Calculated properties

According to DFT-r2SCAN, Al12Ta36BC11 (P2/m, no. 10) (spin-paired calculation) has a volume of 14.8 Å³ per atom. According to DFT-r2SCAN, SnAl4Cu15 (P4/m, no. 83) has a volume of 12.5 Å³ per atom. At the r2SCAN+rVV10 level, MnZn4S5 (P3m1, no. 156) shows a volume of 19.7 Å³ per atom. According to r2SCAN+rVV10, ordered AgIn0.5Ga0.5Te2 (I-4, no. 82) has a volume of 31.8 Å³ per atom. At the r2SCAN+rVV10 level, ZrGeSb (P4/nmm) shows a volume of 21.0 Å³ per atom. According to r2SCAN+U, MoVO2 (Pc, no. 7) has a volume of 12.6 Å³ per atom. At the DFT-r2SCAN level, ditin trioxide (P21/c, no. 14) shows a volume of 15.4 Å³ per atom. According to DFT-r2SCAN, Mg7GeSb8F40 (P1) has a volume of 14.1 Å³ per atom.